Calculated properties

| Formula | Case | Functional | Remark | Bader atomic charge q(Mo) in the electronic ground state [e] | Bader charge on Mo in the core-hole state, including the charge of the hole [e] |
|---|---|---|---|---|---|
| O-covered Mo(110) (0.50 ML, threefold sites, 2×1) | surface Mo atom (bonded to 2 O and 10 Mo, and to N of the adsorbate; 1.0 Å below the adsorbate-free surface's top heavy atom) beside intact adsorbed N2O, adsorbed at an areal density of 0.89/nm² | r2SCAN on r2SCAN+rVV10 geometries | at best metastable, as a reacted form is lower | 0.91 | 0.44 |